Simulation summary

| Compound | Symmetry | System | Method | Remark | Result |
|---|---|---|---|---|---|
| ordered ZnSe0.8Te0.2 | I-4m2, #119 | Sb on the Zn site (SbZn) (site 1 of 3), 20% Sb | HSEsol | doubtful: the step to a band edge, which was taken from another method's bands, may not hold here | calculated HOMO-LUMO gap 0.000 eV |
| Ga2AlAsSb2 | C2 | - | LDA | - | calculated HOMO-LUMO gap 0.066 eV |
| phoenicochroite (CrPb2O5) | - | neutral vacancy on the O sublattice (VO) (site 3 of 4), 32-atom cell | HSE06 | - | calculated HOMO-LUMO gap 2.083 eV; net spin magnetization integrated over the cell 2 Bohr magnetons; highest spin magnetic moment among all atomic sites 0.775 Bohr magnetons |
| SrAgAs | P63/mmc, #194 | neutral As-on-Ag antisite (AsAg), 24-atom cell | LDA | - | calculated HOMO-LUMO gap 0.052 eV |
| GeSb2Se4 | - | two-dimensional (2D) nanosheet | rev-vdW-DF2 | - | calculated HOMO-LUMO gap 0.048 eV |
| ordered Ge0.1Si0.9 | P1, #1 | neutral vacancy on the Si sublattice (VSi) (site 5 of 9), 30-atom cell | PBEsol | - | calculated HOMO-LUMO gap 0.000 eV |
| W2SSe2Te | P3m1, #156 | P on the Se site (PSe) (site 2 of 2), 25% P | rev-vdW-DF2 | - | calculated HOMO-LUMO gap 0.000 eV |
| naquite (FeSi) | - | Co on the Fe site (CoFe), 12.5% Co | r2SCAN | doubtful: the moment doesn't fit the electron count, so bands are partly filled on this k-mesh | calculated HOMO-LUMO gap 0.000 eV |
| SnGeSiN4 | Pm, #6 | C on the N site (CN) (site 8 of 8), 12.5% C | HSE06@PBE | - | calculated HOMO-LUMO gap 1.839 eV; net spin magnetization integrated over the cell 1 Bohr magnetons; highest spin magnetic moment among all atomic sites 0.238 Bohr magnetons |
| MnSe | R-3m | Bi substituting for Se, 1 in 14 | PBEsol | - | calculated HOMO-LUMO gap 0.000 eV |
| MgCdSn2O6 | R3, #146 | N on the O site (NO) (4-fold site), 16.7% N | HSE06@PBE | - | calculated HOMO-LUMO gap 1.569 eV; net spin magnetization integrated over the cell 1 Bohr magnetons; highest spin magnetic moment among all atomic sites 0.272 Bohr magnetons |
| α-GeTe | R3m | neutral Te interstitial, 32-atom cell | LDA | - | calculated HOMO-LUMO gap 0.000 eV |